Relaxed structures from a DFT study of Ni on Si's site at the Si core of the basal 90° Shockley partial in SiC (P63mc)

They can include metastable forms and reference structures, such as a clean host or a free molecule. Learned potentials proposed many of the starting structures, and made any amorphous part.

The defect in the dipole's cell (C448NiSi447, charge +2), relaxed in r2SCAN:
896
Lattice="19.5304 -20.1947 -1.4829 17.7455 20.1947 1.5496 0 0 12.3107" pbc="T T T"
C 7.008 -2.978 -0.083
Si 5.329 -2.253 -0.1
C 19.09 -17.97 -0.02
Si 20.896 -17.346 -0.025
C 20.978 -15.452 -0.004
C 15.68 -15.423 0.005
Si 17.461 -14.798 0.004
Si 22.774 -14.829 0
C 17.495 -12.908 0.02
C 22.812 -12.923 0.024
Si 15.735 -12.274 0.022
Si 21.04 -12.288 0.023
Si 26.388 -12.321 0.045
C 10.429 -10.416 0.027
C 15.734 -10.397 0.037
C 21.051 -10.392 0.039
C 26.397 -10.401 0.049
Si 13.963 -9.776 0.037
Si 19.272 -9.76 0.041
Si 24.618 -9.755 0.046
C 8.648 -7.95 0.006
Si 10.42 -7.353 0.039
C 31.798 -5.303 0.033
Si 6.933 -4.85 -0.032
Si 28.177 -4.606 0.043
C 33.701 -2.798 0.01
C 28.157 -2.617 0.029
Si 31.928 -2.145 0.003
C 13.942 -7.899 0.052
C 19.252 -7.863 0.057
C 24.614 -7.835 0.057
C 29.97 -7.829 0.051
Si 15.697 -7.257 0.059
Si 21.023 -7.233 0.059
Si 26.397 -7.192 0.058
C 10.412 -5.506 0.062
C 15.647 -5.374 0.081
C 20.973 -5.338 0.075
C 26.382 -5.263 0.067
Si 12.139 -4.816 0.083
Si 17.394 -4.727 0.082
Si 22.741 -4.698 0.078
C 12.085 -2.932 0.128
C 17.284 -2.834 0.101
C 22.637 -2.798 0.099
Si 15.485 -2.218 0.116
Si 20.802 -2.19 0.098
Si 26.244 -2.125 0.083
C 15.265 -0.333 0.142
C 20.605 -0.304 0.114
C 25.932 -0.234 0.134
Si 18.782 0.324 0.113
Si 24.057 0.392 0.104
Si 10.32 -2.406 0.155
Si 13.432 0.279 0.192
C 9.898 -0.573 0.452
C 8.308 -0.558 1.102
Si 7.888 -2.39 1.442
C 2.922 -0.318 1.421
Si 4.755 0.292 1.371
C 4.933 2.183 1.434
Si 6.776 2.765 1.44
Si 18.244 -17.33 1.524
C 23.653 -15.473 1.535
C 18.323 -15.44 1.539
Si 14.836 -14.771 1.548
Si 20.109 -14.811 1.539
Si 7.766 -7.347 1.539
C 7.778 -5.493 1.522
C 4.431 -2.874 1.451
Si 2.707 -2.213 1.457
Si 34.654 -2.184 1.541
C 34.849 -0.288 1.511
Si 36.669 0.335 1.515
Si 31.375 0.422 1.502
C 31.566 2.287 1.545
Si 33.358 2.891 1.542
C 6.818 4.674 1.495
Si 10.429 10.43 1.543
C 15.797 12.312 1.534
C 21.099 12.285 1.535
Si 17.582 12.933 1.531
Si 22.87 12.89 1.536
Si 12.236 12.975 1.531
C 17.637 14.828 1.512
C 22.906 14.765 1.513
Si 14.087 15.491 1.512
Si 19.43 15.453 1.505
C 19.543 17.351 1.476
Si 17.8 17.997 1.482
C 14.853 -12.894 1.56
C 20.148 -12.913 1.559
C 25.486 -12.948 1.577
Si 13.092 -12.265 1.561
Si 18.383 -12.28 1.561
Si 23.711 -12.299 1.568
C 13.087 -10.404 1.572
C 18.388 -10.393 1.577
C 23.724 -10.392 1.581
Si 11.313 -9.801 1.569
Si 16.614 -9.763 1.579
Si 21.942 -9.757 1.581
Si 27.29 -9.757 1.591
C 11.302 -7.943 1.578
C 16.589 -7.874 1.595
C 21.93 -7.85 1.596
C 27.295 -7.825 1.595
Si 13.054 -7.294 1.593
Si 18.353 -7.242 1.599
Si 23.708 -7.216 1.598
Si 29.079 -7.188 1.59
C 13.02 -5.422 1.617
C 18.299 -5.354 1.616
C 23.672 -5.309 1.612
C 29.09 -5.249 1.581
Si 9.541 -4.915 1.602
Si 14.753 -4.751 1.624
Si 20.056 -4.716 1.617
Si 25.452 -4.657 1.615
Si 30.914 -4.664 1.575
C 19.944 -2.821 1.634
C 25.383 -2.739 1.638
C 30.972 -2.742 1.555
Si 18.131 -2.203 1.64
Si 23.513 -2.168 1.637
Si 29.172 -2.086 1.563
C 29.472 -0.182 1.56
Si 21.451 0.344 1.648
Si 26.624 0.572 1.622
C 10.512 2.084 1.647
C 15.947 2.202 1.641
C 21.271 2.23 1.623
C 26.444 2.382 1.611
Si 12.307 2.768 1.643
Si 17.707 2.839 1.627
Si 22.998 2.888 1.616
Si 28.178 2.999 1.55
C 12.239 4.671 1.601
C 17.62 4.726 1.601
C 22.931 4.763 1.595
C 28.185 4.847 1.563
Si 8.626 5.283 1.56
Si 14.022 5.33 1.598
Si 19.381 5.368 1.596
Si 24.669 5.434 1.587
Si 29.948 5.452 1.558
C 8.635 7.216 1.554
C 13.993 7.239 1.575
C 19.342 7.259 1.577
C 24.648 7.298 1.575
C 29.953 7.316 1.571
Si 12.204 7.861 1.568
Si 17.558 7.881 1.574
Si 22.87 7.898 1.574
Si 28.181 7.926 1.57
C 12.206 9.777 1.551
C 17.55 9.772 1.556
C 22.858 9.767 1.561
Si 15.775 10.408 1.551
Si 21.088 10.399 1.555
Si 26.397 10.384 1.566
C 9.557 -3.086 1.666
C 14.655 -2.858 1.653
Si 12.869 -2.259 1.677
C 17.936 -0.317 1.652
C 23.309 -0.277 1.663
Si 16.114 0.309 1.671
C 12.582 -0.377 1.758
Si 10.707 0.186 1.89
Si 7.49 0.207 2.75
C 5.614 -0.36 2.881
Si 6.932 -4.85 3.046
C 7.008 -2.978 2.994
Si 5.329 -2.253 2.978
C 32.217 -0.259 3.029
Si 2.065 0.321 2.969
C 7.683 2.104 2.969
C 2.233 2.212 2.991
Si 4.052 2.825 2.982
Si 5.928 5.329 3.035
C 20.285 14.809 3.048
Si 22.067 15.424 3.043
Si 16.772 15.467 3.047
C 16.878 17.367 3.025
C 19.096 -17.969 3.059
Si 20.899 -17.345 3.053
C 20.98 -15.451 3.074
C 15.688 -15.421 3.082
Si 17.466 -14.796 3.082
Si 22.775 -14.829 3.078
C 17.498 -12.906 3.098
C 22.812 -12.923 3.101
Si 15.738 -12.271 3.101
Si 21.041 -12.287 3.101
Si 26.388 -12.321 3.123
C 10.428 -10.412 3.105
C 15.735 -10.394 3.114
C 21.051 -10.391 3.117
C 26.398 -10.401 3.127
Si 13.963 -9.774 3.115
Si 19.272 -9.759 3.119
Si 24.618 -9.755 3.124
C 8.647 -7.949 3.084
C 13.941 -7.898 3.13
C 19.252 -7.862 3.135
C 24.616 -7.834 3.135
C 29.972 -7.831 3.13
Si 10.42 -7.353 3.117
Si 15.697 -7.256 3.137
Si 21.024 -7.232 3.137
Si 26.398 -7.192 3.137
C 10.412 -5.506 3.139
C 26.388 -5.264 3.145
C 31.807 -5.315 3.111
Si 28.187 -4.613 3.126
C 33.723 -2.809 3.087
C 28.191 -2.645 3.116
Si 31.961 -2.155 3.084
Si 34.033 0.354 3.052
Si 29.072 0.589 3.099
C 34.197 2.241 3.074
C 28.984 2.389 3.116
Si 9.545 2.69 3.138
Si 30.783 2.963 3.095
C 9.528 4.624 3.117
C 14.939 4.709 3.142
C 20.283 4.738 3.136
C 25.557 4.829 3.127
C 30.803 4.819 3.1
Si 11.321 5.293 3.13
Si 16.711 5.354 3.136
Si 22.033 5.387 3.132
Si 27.305 5.473 3.105
C 11.311 7.218 3.109
C 16.673 7.252 3.115
C 21.999 7.269 3.115
C 27.298 7.327 3.106
Si 9.53 7.859 3.094
Si 14.885 7.872 3.111
Si 20.22 7.887 3.113
Si 25.521 7.919 3.111
C 9.536 9.785 3.082
C 14.881 9.773 3.093
C 20.208 9.769 3.096
C 25.512 9.774 3.105
Si 13.104 10.414 3.086
Si 18.437 10.405 3.091
Si 23.737 10.39 3.097
C 13.122 12.332 3.071
C 18.455 12.301 3.072
C 23.738 12.261 3.08
Si 14.917 12.945 3.069
Si 20.232 12.92 3.07
C 14.966 14.846 3.051
C 15.647 -5.374 3.158
C 20.974 -5.338 3.152
Si 12.139 -4.817 3.16
Si 17.394 -4.727 3.159
Si 22.742 -4.697 3.154
C 12.085 -2.932 3.206
C 17.284 -2.834 3.178
C 22.639 -2.797 3.168
Si 10.32 -2.406 3.233
Si 15.485 -2.219 3.193
Si 20.805 -2.191 3.17
Si 26.304 -2.108 3.173
C 15.265 -0.334 3.219
C 20.614 -0.304 3.179
C 26.146 -0.196 3.246
Si 18.787 0.325 3.184
Si 24.122 0.41 3.199
C 13.251 2.17 3.194
C 18.619 2.215 3.166
C 23.891 2.271 3.161
Si 15.024 2.818 3.175
Si 20.366 2.855 3.158
Si 25.586 2.978 3.168
Si 13.432 0.279 3.269
C 9.897 -0.573 3.529
C 8.308 -0.558 4.179
Si 4.753 0.292 4.449
C 4.43 -2.874 4.529
Si 7.888 -2.39 4.52
Si 2.706 -2.213 4.535
C 2.919 -0.318 4.5
C 4.933 2.183 4.513
Si 6.776 2.765 4.518
C 17.991 19.893 4.535
Si 18.247 -17.329 4.603
C 23.653 -15.473 4.613
C 18.326 -15.44 4.617
Si 14.838 -14.767 4.624
Si 20.11 -14.811 4.618
C 14.857 -12.889 4.637
C 20.149 -12.913 4.636
Si 13.094 -12.262 4.64
Si 18.383 -12.28 4.639
Si 23.711 -12.299 4.645
Si 11.313 -9.801 4.648
Si 7.765 -7.346 4.617
C 7.778 -5.492 4.6
C 31.005 -2.77 4.635
Si 34.665 -2.187 4.622
Si 29.225 -2.093 4.629
C 34.868 -0.291 4.595
C 29.682 -0.221 4.56
Si 36.679 0.335 4.596
Si 31.474 0.391 4.594
C 31.591 2.278 4.618
Si 33.372 2.892 4.62
C 6.818 4.674 4.573
C 28.179 4.883 4.641
Si 8.626 5.283 4.638
Si 29.95 5.467 4.643
C 8.635 7.216 4.632
C 29.954 7.327 4.649
Si 12.205 7.86 4.645
Si 28.181 7.931 4.649
C 12.207 9.776 4.628
C 17.55 9.772 4.633
C 22.856 9.768 4.638
Si 10.43 10.429 4.621
Si 15.775 10.407 4.628
Si 21.087 10.4 4.632
Si 26.396 10.386 4.644
C 15.796 12.312 4.61
C 21.098 12.285 4.613
Si 17.582 12.933 4.608
Si 22.869 12.89 4.614
Si 12.24 12.969 4.609
C 17.638 14.827 4.589
C 22.905 14.766 4.591
Si 14.096 15.483 4.59
Si 19.431 15.453 4.583
C 19.544 17.351 4.553
Si 17.802 17.996 4.558
C 25.486 -12.948 4.654
C 13.088 -10.401 4.651
C 18.388 -10.392 4.655
C 23.724 -10.392 4.659
Si 16.614 -9.762 4.657
Si 21.942 -9.757 4.659
Si 27.291 -9.757 4.669
C 11.302 -7.943 4.656
C 16.589 -7.873 4.673
C 21.93 -7.85 4.673
C 27.296 -7.825 4.673
Si 13.054 -7.294 4.671
Si 18.353 -7.242 4.676
Si 23.708 -7.214 4.676
Si 29.081 -7.188 4.671
C 13.02 -5.422 4.695
C 18.299 -5.354 4.694
C 23.673 -5.307 4.687
C 29.096 -5.25 4.664
Si 9.541 -4.915 4.68
Si 14.753 -4.751 4.702
Si 20.057 -4.715 4.694
Si 25.452 -4.651 4.686
Si 30.928 -4.676 4.654
C 9.556 -3.086 4.744
C 14.655 -2.858 4.73
C 19.946 -2.82 4.707
C 25.379 -2.733 4.698
Si 18.132 -2.202 4.715
Si 23.513 -2.164 4.703
C 17.94 -0.316 4.725
C 23.303 -0.276 4.719
Si 16.116 0.31 4.746
Si 21.454 0.345 4.71
C 10.512 2.084 4.725
C 15.947 2.202 4.717
C 21.265 2.23 4.697
C 26.437 2.398 4.712
Si 12.307 2.768 4.721
Si 17.707 2.838 4.703
Si 22.993 2.885 4.702
Si 28.16 3.052 4.668
C 12.239 4.671 4.678
C 17.621 4.726 4.678
C 22.929 4.763 4.673
Si 14.022 5.33 4.675
Si 19.382 5.367 4.673
Si 24.665 5.44 4.665
C 13.993 7.239 4.653
C 19.342 7.258 4.654
C 24.646 7.304 4.651
Si 17.559 7.881 4.651
Si 22.869 7.9 4.651
Si 12.869 -2.259 4.754
C 12.582 -0.377 4.836
Si 26.689 0.571 4.946
Si 10.707 0.186 4.968
Si 7.49 0.207 5.827
C 5.613 -0.36 5.959
Si 28.846 0.569 5.995
C 7.683 2.104 6.047
C 19.093 -17.969 6.141
Si 20.897 -17.345 6.133
Si 6.932 -4.85 6.124
C 7.007 -2.978 6.072
Si 5.328 -2.253 6.056
C 32.258 -0.271 6.126
Si 2.064 0.322 6.051
Si 34.049 0.351 6.142
C 2.233 2.213 6.071
Si 4.052 2.825 6.061
Si 5.928 5.329 6.113
Si 14.918 12.942 6.147
Si 20.232 12.921 6.148
C 14.97 14.841 6.131
C 20.284 14.809 6.127
Si 22.066 15.424 6.121
Si 16.775 15.465 6.126
C 16.886 17.364 6.104
C 20.978 -15.452 6.153
C 15.687 -15.422 6.157
Si 17.463 -14.798 6.159
Si 22.774 -14.829 6.156
C 17.498 -12.906 6.175
C 22.812 -12.923 6.179
Si 15.738 -12.27 6.178
Si 21.04 -12.287 6.179
Si 26.388 -12.321 6.2
C 10.428 -10.413 6.185
C 15.736 -10.394 6.193
C 21.051 -10.391 6.195
C 26.398 -10.401 6.205
Si 13.963 -9.774 6.194
Si 19.272 -9.759 6.197
Si 24.618 -9.754 6.201
C 8.647 -7.949 6.162
C 13.942 -7.898 6.208
C 19.252 -7.862 6.212
C 24.615 -7.833 6.212
C 29.973 -7.833 6.209
Si 10.42 -7.353 6.195
Si 15.697 -7.256 6.215
Si 21.023 -7.232 6.215
Si 26.397 -7.188 6.213
C 10.412 -5.506 6.217
C 15.647 -5.373 6.236
C 20.973 -5.337 6.229
C 26.383 -5.259 6.22
C 31.811 -5.322 6.194
Si 12.139 -4.817 6.238
Si 17.395 -4.727 6.236
Si 22.741 -4.695 6.229
Si 28.179 -4.595 6.197
C 22.638 -2.795 6.24
C 33.733 -2.815 6.168
C 28.172 -2.609 6.173
Si 20.805 -2.189 6.245
Si 31.973 -2.162 6.166
C 18.616 2.215 6.243
C 34.205 2.24 6.154
C 23.87 2.262 6.242
C 29.019 2.412 6.161
Si 9.545 2.69 6.216
Si 20.362 2.854 6.236
Si 25.559 2.99 6.238
Si 30.777 2.961 6.162
C 9.528 4.624 6.195
C 14.94 4.709 6.219
C 20.282 4.737 6.214
C 25.545 4.842 6.206
C 30.815 4.825 6.171
Si 11.321 5.293 6.208
Si 16.712 5.354 6.213
Si 22.032 5.388 6.21
Si 27.296 5.486 6.185
C 11.311 7.218 6.186
C 16.674 7.252 6.193
C 21.999 7.27 6.193
C 27.294 7.337 6.186
Si 9.53 7.859 6.171
Si 14.885 7.872 6.189
Si 20.22 7.887 6.19
Si 25.518 7.922 6.19
C 9.536 9.784 6.16
C 14.882 9.773 6.171
C 20.207 9.769 6.174
C 25.51 9.778 6.183
Si 13.105 10.413 6.165
Si 18.437 10.405 6.169
Si 23.736 10.392 6.175
C 13.124 12.328 6.15
C 18.454 12.301 6.15
C 23.737 12.262 6.158
C 12.085 -2.932 6.284
C 17.285 -2.834 6.254
Si 10.32 -2.406 6.311
Si 15.486 -2.218 6.27
Si 26.234 -2.087 6.255
C 15.266 -0.333 6.295
C 20.613 -0.302 6.25
Si 13.433 0.279 6.346
Si 18.787 0.325 6.257
Si 24.062 0.374 6.3
C 13.251 2.17 6.271
Si 15.024 2.818 6.252
C 25.845 -0.228 6.378
C 9.898 -0.573 6.607
C 8.308 -0.558 7.257
C 29.634 -0.208 7.508
Si 4.753 0.292 7.527
C 4.43 -2.874 7.607
Si 7.888 -2.39 7.598
Si 2.706 -2.213 7.614
C 2.92 -0.318 7.579
Si 31.41 0.388 7.634
C 4.933 2.183 7.591
Si 6.776 2.765 7.596
C 19.544 17.351 7.633
Si 17.802 17.996 7.639
C 17.988 19.893 7.622
Si 18.236 -17.331 7.682
C 23.653 -15.473 7.691
C 18.321 -15.442 7.696
Si 14.832 -14.771 7.697
Si 20.107 -14.812 7.696
C 14.855 -12.893 7.714
C 20.148 -12.914 7.714
C 25.486 -12.948 7.732
Si 13.092 -12.267 7.716
Si 18.382 -12.281 7.717
Si 23.711 -12.299 7.723
C 13.087 -10.404 7.729
C 18.387 -10.393 7.733
C 23.723 -10.392 7.736
Si 11.313 -9.802 7.726
Si 16.614 -9.762 7.735
Si 21.941 -9.758 7.737
Si 27.29 -9.756 7.746
C 11.302 -7.943 7.734
C 27.294 -7.824 7.75
Si 7.766 -7.347 7.694
Si 13.054 -7.294 7.749
Si 29.078 -7.184 7.745
C 7.778 -5.493 7.678
C 29.09 -5.243 7.736
Si 30.921 -4.668 7.729
C 30.99 -2.764 7.706
Si 34.658 -2.186 7.705
Si 29.207 -2.065 7.678
C 34.854 -0.29 7.694
Si 36.67 0.335 7.685
C 31.587 2.275 7.685
Si 33.363 2.888 7.692
Si 28.161 3.045 7.697
C 6.818 4.674 7.651
C 28.178 4.881 7.71
Si 8.626 5.283 7.716
Si 24.661 5.443 7.744
Si 29.949 5.464 7.711
C 8.635 7.216 7.71
C 13.994 7.238 7.731
C 19.342 7.258 7.732
C 24.645 7.306 7.732
C 29.954 7.326 7.724
Si 12.205 7.86 7.723
Si 17.559 7.881 7.729
Si 22.868 7.901 7.73
Si 28.181 7.929 7.728
C 12.207 9.776 7.707
C 17.55 9.772 7.711
C 22.856 9.769 7.716
Si 10.43 10.429 7.7
Si 15.775 10.407 7.707
Si 21.087 10.4 7.71
Si 26.396 10.386 7.722
C 15.796 12.311 7.69
C 21.097 12.286 7.691
Si 17.582 12.932 7.687
Si 22.869 12.89 7.692
Si 12.241 12.966 7.689
C 17.638 14.826 7.669
C 22.905 14.766 7.669
Si 14.099 15.479 7.67
Si 19.43 15.453 7.662
C 16.589 -7.874 7.751
C 21.927 -7.852 7.751
Si 18.353 -7.242 7.754
Si 23.705 -7.216 7.753
C 13.021 -5.422 7.773
C 18.299 -5.353 7.771
C 23.665 -5.313 7.765
Si 9.541 -4.915 7.758
Si 14.754 -4.75 7.779
Si 20.057 -4.714 7.771
Si 25.442 -4.658 7.765
C 9.556 -3.086 7.821
C 14.656 -2.858 7.808
C 19.946 -2.818 7.784
C 25.352 -2.754 7.783
Si 12.87 -2.259 7.832
Si 18.133 -2.201 7.793
Si 23.49 -2.163 7.787
C 17.939 -0.315 7.802
C 23.23 -0.281 7.82
Si 16.116 0.31 7.823
Si 21.426 0.341 7.802
C 10.513 2.084 7.802
C 15.947 2.202 7.795
C 21.255 2.23 7.779
C 26.425 2.403 7.763
Si 12.307 2.768 7.798
Si 17.706 2.838 7.781
Si 22.983 2.884 7.774
C 12.24 4.671 7.756
C 17.62 4.726 7.756
C 22.925 4.764 7.752
Si 14.023 5.33 7.753
Si 19.381 5.367 7.75
C 12.584 -0.377 7.913
Si 26.616 0.556 7.94
Si 10.707 0.186 8.045
Si 7.49 0.207 8.905
Si 28.794 0.562 8.936
C 5.615 -0.36 9.037
C 7.008 -2.978 9.15
Si 5.329 -2.253 9.133
Si 2.064 0.321 9.129
C 7.684 2.104 9.124
C 2.232 2.212 9.149
Si 4.052 2.824 9.139
C 19.087 -17.97 9.217
Si 20.894 -17.346 9.21
C 20.977 -15.453 9.231
C 15.678 -15.425 9.235
Si 17.458 -14.8 9.237
Si 22.773 -14.829 9.234
C 8.648 -7.95 9.239
Si 6.933 -4.85 9.202
C 33.71 -2.803 9.247
C 28.148 -2.617 9.236
Si 31.94 -2.147 9.241
C 32.159 -0.254 9.218
Si 33.996 0.355 9.228
C 34.188 2.24 9.233
C 29.005 2.394 9.2
Si 30.762 2.954 9.218
C 30.809 4.819 9.242
Si 5.928 5.329 9.191
Si 9.53 7.859 9.249
C 9.536 9.784 9.238
C 14.882 9.773 9.249
Si 13.104 10.414 9.244
Si 18.437 10.405 9.247
C 13.124 12.329 9.232
C 18.455 12.301 9.229
C 23.738 12.261 9.235
Si 14.918 12.944 9.228
Si 20.232 12.921 9.226
C 14.969 14.843 9.213
C 20.284 14.809 9.205
Si 22.067 15.424 9.2
Si 16.773 15.466 9.205
C 16.882 17.365 9.185
C 17.495 -12.908 9.253
C 22.811 -12.924 9.257
Si 15.735 -12.274 9.256
Si 21.04 -12.288 9.257
Si 26.387 -12.321 9.278
C 10.429 -10.417 9.262
C 15.735 -10.397 9.271
C 21.051 -10.392 9.272
C 26.397 -10.401 9.282
Si 13.963 -9.776 9.271
Si 19.272 -9.76 9.274
Si 24.617 -9.755 9.279
C 13.942 -7.899 9.286
C 19.251 -7.863 9.29
C 24.613 -7.835 9.289
C 29.97 -7.828 9.286
Si 10.42 -7.353 9.272
Si 15.697 -7.256 9.293
Si 21.022 -7.233 9.292
Si 26.395 -7.192 9.29
C 10.412 -5.506 9.295
C 15.648 -5.373 9.314
C 20.971 -5.339 9.307
C 26.378 -5.266 9.297
C 31.802 -5.311 9.274
Si 12.139 -4.816 9.316
Si 17.395 -4.726 9.314
Si 22.738 -4.699 9.309
Si 28.17 -4.596 9.267
C 17.286 -2.833 9.333
C 22.629 -2.8 9.326
Si 15.486 -2.218 9.348
Si 20.797 -2.189 9.328
Si 26.222 -2.101 9.318
C 20.59 -0.303 9.34
Si 18.778 0.324 9.342
C 13.251 2.17 9.349
C 18.613 2.215 9.324
C 23.871 2.263 9.316
Si 9.546 2.69 9.294
Si 15.024 2.818 9.331
Si 20.359 2.855 9.315
Si 25.565 2.983 9.29
C 9.528 4.624 9.273
C 14.94 4.709 9.297
C 20.281 4.738 9.294
C 25.548 4.835 9.284
Si 11.321 5.293 9.286
Si 16.712 5.353 9.291
Si 22.03 5.388 9.287
Si 27.304 5.466 9.261
C 11.311 7.218 9.264
C 16.674 7.252 9.271
C 21.998 7.27 9.271
C 27.298 7.323 9.267
Si 14.885 7.872 9.267
Si 20.219 7.887 9.268
Si 25.521 7.918 9.269
C 20.207 9.769 9.252
C 25.512 9.774 9.262
Si 23.737 10.39 9.253
C 12.085 -2.932 9.361
Si 10.32 -2.407 9.388
C 15.268 -0.333 9.374
C 25.838 -0.233 9.427
Si 13.434 0.279 9.424
Si 24.036 0.377 9.365
C 9.898 -0.574 9.685
C 8.309 -0.558 10.335
C 29.381 -0.155 10.56
Si 4.755 0.292 10.605
C 4.431 -2.874 10.685
Si 7.889 -2.39 10.675
Si 2.707 -2.213 10.691
C 2.922 -0.318 10.656
Si 31.286 0.426 10.732
C 4.933 2.183 10.668
Si 6.776 2.765 10.673
C 6.818 4.674 10.728
C 17.638 14.827 10.747
C 22.906 14.765 10.747
Si 14.089 15.488 10.747
Si 19.43 15.453 10.74
C 19.544 17.351 10.711
Si 17.8 17.996 10.718
C 17.989 19.892 10.702
Si 18.234 -17.331 10.757
C 23.653 -15.473 10.768
C 18.318 -15.442 10.773
Si 14.828 -14.78 10.777
Si 20.106 -14.813 10.773
C 14.851 -12.899 10.792
C 20.147 -12.914 10.792
C 25.486 -12.949 10.81
Si 13.09 -12.27 10.793
Si 18.381 -12.282 10.794
Si 23.711 -12.3 10.801
C 13.087 -10.407 10.806
C 18.387 -10.394 10.81
C 23.723 -10.392 10.814
Si 11.313 -9.803 10.802
Si 16.613 -9.763 10.812
Si 21.941 -9.758 10.814
Si 27.29 -9.757 10.824
C 11.302 -7.944 10.811
C 16.589 -7.874 10.829
C 21.927 -7.852 10.829
C 27.293 -7.825 10.828
Si 7.766 -7.347 10.772
Si 13.054 -7.295 10.826
Si 18.353 -7.242 10.832
Si 23.705 -7.218 10.831
Si 29.076 -7.184 10.822
C 7.778 -5.493 10.755
C 18.299 -5.354 10.85
C 23.666 -5.314 10.844
C 29.082 -5.241 10.812
Si 9.541 -4.915 10.835
Si 25.443 -4.664 10.842
Si 30.904 -4.654 10.803
C 30.949 -2.729 10.783
Si 34.649 -2.183 10.779
Si 29.136 -2.058 10.758
C 34.838 -0.288 10.763
Si 36.663 0.335 10.758
C 31.556 2.286 10.763
C 26.441 2.375 10.825
Si 22.987 2.888 10.846
Si 33.345 2.886 10.769
Si 28.183 2.977 10.768
C 12.239 4.671 10.834
C 17.62 4.726 10.835
C 22.927 4.764 10.83
C 28.185 4.838 10.794
Si 8.626 5.283 10.793
Si 14.022 5.33 10.831
Si 19.381 5.368 10.829
Si 24.665 5.438 10.82
Si 29.947 5.447 10.787
C 8.635 7.216 10.787
C 13.993 7.239 10.808
C 19.342 7.259 10.81
C 24.646 7.301 10.81
C 29.953 7.314 10.802
Si 12.204 7.861 10.801
Si 17.558 7.881 10.807
Si 22.869 7.899 10.808
Si 28.182 7.924 10.805
C 12.206 9.777 10.785
C 17.55 9.772 10.789
C 22.857 9.768 10.794
Si 10.429 10.431 10.777
Si 15.775 10.408 10.785
Si 21.088 10.4 10.788
Si 26.398 10.384 10.8
C 15.797 12.312 10.769
C 21.098 12.285 10.769
Si 17.582 12.933 10.765
Si 22.87 12.89 10.769
Si 12.238 12.973 10.768
C 13.021 -5.422 10.851
Si 14.754 -4.75 10.857
Si 20.056 -4.715 10.851
C 9.557 -3.086 10.899
C 14.656 -2.858 10.886
C 19.945 -2.82 10.868
C 25.357 -2.756 10.862
Si 12.87 -2.259 10.909
Si 18.131 -2.201 10.874
Si 23.49 -2.168 10.867
C 17.936 -0.316 10.887
C 23.234 -0.282 10.898
Si 16.115 0.31 10.905
Si 21.422 0.341 10.881
Si 26.607 0.551 10.917
C 10.513 2.084 10.88
C 15.946 2.202 10.874
C 21.259 2.23 10.858
Si 12.307 2.768 10.876
Si 17.706 2.838 10.86
C 12.583 -0.377 10.991
Si 10.707 0.186 11.123
Si 7.491 0.206 11.982
C 5.615 -0.36 12.114
Si 2.064 0.321 12.203
Ni 28.687 0.414 12.237
C 7.684 2.104 12.202
C 2.232 2.212 12.225
Si 4.052 2.824 12.215
C 32.131 -0.25 12.269
Si 33.989 0.358 12.291
C 34.179 2.241 12.308
C 28.988 2.347 12.32
Si 30.751 2.929 12.311
C 30.797 4.804 12.328
Si 5.928 5.329 12.268
Si 27.311 5.459 12.334
C 11.311 7.218 12.342
C 16.673 7.252 12.349
C 21.999 7.269 12.349
C 27.3 7.316 12.342
Si 9.53 7.859 12.327
Si 14.885 7.872 12.345
Si 20.219 7.887 12.346
Si 25.523 7.915 12.345
C 9.536 9.785 12.315
C 14.881 9.773 12.326
C 20.208 9.769 12.329
C 25.513 9.772 12.339
Si 13.104 10.415 12.321
Si 18.437 10.405 12.325
Si 23.738 10.388 12.331
C 13.122 12.332 12.308
C 18.455 12.301 12.306
C 23.739 12.26 12.313
Si 14.917 12.946 12.304
Si 20.232 12.92 12.304
C 14.965 14.848 12.289
C 20.285 14.809 12.282
Si 22.067 15.424 12.277
Si 16.771 15.468 12.282
C 16.875 17.368 12.261
C 13.251 2.17 12.427
C 18.617 2.215 12.402
C 23.886 2.266 12.388
Si 9.546 2.69 12.371
Si 15.024 2.818 12.409
Si 20.363 2.855 12.393
Si 25.583 2.979 12.368
C 9.528 4.624 12.35
C 14.939 4.709 12.375
C 20.283 4.738 12.372
C 25.557 4.826 12.357
Si 11.321 5.293 12.363
Si 16.711 5.354 12.369
Si 22.032 5.388 12.365
C 17.99 19.892 13.771
